formula  symmetry  theory  mean atomic volume [Å^3/atom]
La4NiPt3Si4  C2  HSE  21.6